Relaxed structures from a DFT study of the etch step *ZnF + HF(g) → *ZnF-F + H (on 1 O), where F is shared with Zn and Zn (HF splitting its H-F bond) on fluorinated wurtzite ZnO(10-10), with 11.9 F per nm²

They can include metastable forms, forms that only their symmetry keeps from distorting, and reference structures, such as a clean host or a free molecule. Many lattices were held, and may come from another functional. Learned potentials proposed many of the starting structures, and made any amorphous part.

A slab (33 F, 1 H, 48 O and 64 Zn atoms), relaxed in r2SCAN+rVV10 with the first 72 atoms held:
146
Lattice="12.9027 0 0 0 10.3924 0 0 0 27.5" pbc="T T F"
F 0.228 5.084 6
F 6.679 5.086 6.001
F 0.231 10.291 6
F 6.679 10.28 6.001
F 3.348 4.795 6.56
F 9.8 4.792 6.567
F 3.35 9.99 6.565
F 9.803 9.985 6.575
Zn 5.143 0.086 7.165
Zn 11.598 0.092 7.163
Zn 5.142 5.278 7.165
Zn 11.596 5.282 7.165
Zn 1.609 5.006 7.352
Zn 8.059 5.004 7.354
Zn 1.609 10.204 7.354
Zn 8.057 10.197 7.355
O 4.894 1.881 7.752
O 11.345 1.885 7.753
O 4.891 7.072 7.755
O 11.343 7.074 7.755
F 1.657 1.815 7.924
F 8.106 1.809 7.923
F 1.655 7.01 7.924
F 8.105 7.008 7.924
Zn 6.365 2.623 8.646
Zn 12.816 2.628 8.646
O 0.067 4.546 8.565
O 6.515 4.541 8.564
Zn 6.362 7.818 8.645
Zn 12.815 7.821 8.645
O 0.065 9.74 8.562
O 6.511 9.736 8.564
Zn 3.394 2.386 8.68
Zn 9.843 2.387 8.68
Zn 3.392 7.582 8.68
Zn 9.842 7.583 8.68
F 2.96 4.326 8.984
F 9.396 4.321 8.989
F 2.952 9.521 8.988
F 9.393 9.515 8.994
Zn 0.012 5.168 10.414
Zn 6.463 5.165 10.413
Zn 0.011 10.362 10.412
Zn 6.462 10.361 10.413
O 0.014 1.943 10.505
O 6.466 1.941 10.506
O 0.015 7.141 10.506
O 6.466 7.138 10.506
O 3.229 1.921 10.573
O 9.68 1.92 10.573
O 3.228 7.118 10.574
O 9.68 7.115 10.574
Zn 3.212 5.186 10.766
Zn 9.664 5.185 10.766
Zn 3.213 10.382 10.767
Zn 9.664 10.382 10.767
Zn 1.595 2.583 11.441
Zn 4.875 2.57 11.447
Zn 8.046 2.583 11.441
Zn 11.327 2.569 11.447
Zn 1.595 7.781 11.441
Zn 4.876 7.765 11.447
Zn 8.047 7.78 11.441
Zn 11.326 7.766 11.447
O 1.552 4.545 11.519
O 4.884 4.542 11.481
O 8.002 4.544 11.52
O 11.336 4.541 11.481
O 1.551 9.742 11.519
O 4.884 9.737 11.481
O 8.002 9.741 11.52
O 11.336 9.738 11.481
O 1.613 1.949 13.31
O 4.94 1.954 13.316
O 8.057 1.96 13.33
Zn 4.894 5.177 13.345
O 11.335 7.136 13.34
O 1.548 7.155 13.308
O 4.889 7.157 13.347
O 8.003 7.155 13.316
Zn 11.377 10.377 13.342
O 11.384 1.958 13.361
Zn 1.555 5.188 13.377
Zn 8.018 5.184 13.38
Zn 11.334 5.156 13.359
Zn 1.572 10.381 13.38
Zn 4.917 10.379 13.356
Zn 8.025 10.39 13.374
Zn 3.212 7.811 14.047
Zn 3.264 2.589 14.075
Zn 9.709 2.572 14.133
Zn 9.667 7.779 14.064
O 3.221 4.537 14.196
O 9.672 4.524 14.239
O 3.241 9.747 14.229
O 9.707 9.73 14.218
O 6.45 4.555 14.331
O 0.006 9.707 14.343
Zn 0.078 2.583 14.434
Zn 6.489 2.582 14.417
O 12.897 4.551 14.351
Zn 0.012 7.73 14.428
Zn 6.465 7.782 14.426
O 6.474 9.754 14.355
F 2.91 6.965 15.827
F 3.538 1.787 15.866
F 9.456 6.954 15.872
F 9.604 1.789 15.982
Zn 9.767 4.937 16.142
Zn 3.352 5.014 16.088
Zn 3.422 10.183 16.131
Zn 9.822 10.23 16.076
Zn 6.373 0.048 16.223
Zn 0.027 0.07 16.158
O 0.39 1.908 16.204
Zn 12.742 5.149 16.232
Zn 6.257 5.25 16.18
O 6.542 1.964 16.255
O 0.005 7.101 16.278
O 6.495 7.162 16.272
F 1.636 4.562 16.926
F 8.004 4.557 16.929
F 1.695 9.53 16.859
F 8.15 9.604 16.892
O 4.81 4.446 17.043
O 11.244 4.478 17.131
O 4.902 9.695 17.117
O 11.367 9.67 17.057
Zn 4.866 2.593 17.524
Zn 1.606 7.549 17.474
Zn 8.05 7.592 17.465
Zn 7.766 2.575 17.633
Zn 11.58 7.75 17.636
Zn 1.41 2.583 17.664
Zn 5.142 7.903 17.703
H 11.37 10.38 17.865
Zn 11.282 2.901 18.197
F 3.122 2.173 18.331
F 3.355 7.35 18.265
F 9.797 7.487 18.296
F 11.482 1.047 18.606
F 9.341 2.761 18.585
F 6.268 2.396 18.844
F 0.217 7.747 18.813
F 6.695 7.677 18.842
F 0.17 3.231 18.942

A slab (33 F, 1 H, 48 O and 64 Zn atoms), relaxed in r2SCAN+rVV10 with the first 72 atoms held:
146
Lattice="12.9027 0 0 0 10.3924 0 0 0 27.5" pbc="T T F"
F 0.228 5.084 6
F 6.679 5.086 6.001
F 0.231 10.291 6
F 6.679 10.28 6.001
F 3.348 4.795 6.56
F 9.8 4.792 6.567
F 3.35 9.99 6.565
F 9.803 9.985 6.575
Zn 5.143 0.086 7.165
Zn 11.598 0.092 7.163
Zn 5.142 5.278 7.165
Zn 11.596 5.282 7.165
Zn 1.609 5.006 7.352
Zn 8.059 5.004 7.354
Zn 1.609 10.204 7.354
Zn 8.057 10.197 7.355
O 4.894 1.881 7.752
O 11.345 1.885 7.753
O 4.891 7.072 7.755
O 11.343 7.074 7.755
F 1.657 1.815 7.924
F 8.106 1.809 7.923
F 1.655 7.01 7.924
F 8.105 7.008 7.924
Zn 6.365 2.623 8.646
Zn 12.816 2.628 8.646
O 0.067 4.546 8.565
O 6.515 4.541 8.564
Zn 6.362 7.818 8.645
Zn 12.815 7.821 8.645
O 0.065 9.74 8.562
O 6.511 9.736 8.564
Zn 3.394 2.386 8.68
Zn 9.843 2.387 8.68
Zn 3.392 7.582 8.68
Zn 9.842 7.583 8.68
F 2.96 4.326 8.984
F 9.396 4.321 8.989
F 2.952 9.521 8.988
F 9.393 9.515 8.994
Zn 0.012 5.168 10.414
Zn 6.463 5.165 10.413
Zn 0.011 10.362 10.412
Zn 6.462 10.361 10.413
O 0.014 1.943 10.505
O 6.466 1.941 10.506
O 0.015 7.141 10.506
O 6.466 7.138 10.506
O 3.229 1.921 10.573
O 9.68 1.92 10.573
O 3.228 7.118 10.574
O 9.68 7.115 10.574
Zn 3.212 5.186 10.766
Zn 9.664 5.185 10.766
Zn 3.213 10.382 10.767
Zn 9.664 10.382 10.767
Zn 1.595 2.583 11.441
Zn 4.875 2.57 11.447
Zn 8.046 2.583 11.441
Zn 11.327 2.569 11.447
Zn 1.595 7.781 11.441
Zn 4.876 7.765 11.447
Zn 8.047 7.78 11.441
Zn 11.326 7.766 11.447
O 1.552 4.545 11.519
O 4.884 4.542 11.481
O 8.002 4.544 11.52
O 11.336 4.541 11.481
O 1.551 9.742 11.519
O 4.884 9.737 11.481
O 8.002 9.741 11.52
O 11.336 9.738 11.481
O 1.556 1.949 13.314
O 4.906 1.954 13.349
O 8.012 1.961 13.316
O 11.349 1.953 13.346
O 4.902 7.144 13.346
O 11.355 7.147 13.345
O 1.553 7.153 13.313
O 8.007 7.157 13.311
Zn 4.928 10.37 13.347
Zn 1.578 5.186 13.381
Zn 4.911 5.167 13.354
Zn 8.026 5.192 13.374
Zn 11.368 5.17 13.352
Zn 1.575 10.373 13.388
Zn 8.029 10.388 13.379
Zn 11.369 10.369 13.354
Zn 9.677 7.794 14.045
Zn 3.222 2.576 14.062
Zn 9.676 2.599 14.065
Zn 3.221 7.785 14.059
O 3.242 4.517 14.215
O 9.691 4.541 14.214
O 3.261 9.727 14.192
O 9.694 9.733 14.216
O 0.018 4.52 14.333
O 6.47 4.548 14.345
Zn 0.023 2.547 14.437
Zn 6.477 2.576 14.435
Zn 0.024 7.784 14.435
Zn 6.474 7.771 14.43
O 6.474 9.745 14.354
O 0.009 9.758 14.363
F 2.971 6.9 15.832
F 9.41 6.961 15.84
F 2.953 1.707 15.854
F 9.463 1.742 15.859
Zn 3.408 4.955 16.115
Zn 9.835 5.015 16.106
Zn 3.445 10.152 16.093
Zn 9.883 10.162 16.109
Zn 6.384 0.028 16.218
Zn 6.366 5.237 16.2
Zn 12.808 5.21 16.18
Zn 12.86 -0.001 16.272
O 0.055 1.943 16.31
O 6.537 1.951 16.285
O 0.054 7.12 16.268
O 6.526 7.154 16.283
F 1.708 9.432 16.673
F 1.66 4.395 16.885
F 8.118 4.417 16.899
F 8.141 9.614 16.9
O 4.894 4.49 17.086
O 11.314 4.502 17.068
O 4.9 9.69 17.11
O 11.341 9.665 17.109
Zn 1.619 2.391 17.474
Zn 8.075 2.413 17.487
Zn 1.628 7.545 17.472
Zn 8.077 7.613 17.488
Zn 11.544 2.7 17.605
Zn 5.158 2.703 17.689
Zn 5.149 7.885 17.683
Zn 11.604 7.858 17.673
F 9.801 2.186 18.302
F 3.35 2.284 18.293
F 3.371 7.345 18.271
F 9.811 7.361 18.28
F 1.045 0.441 18.73
F 6.695 2.507 18.85
F 0.248 7.639 18.828
F 6.696 7.711 18.843
F 0.145 2.639 18.902
H 0.558 1.174 19.126
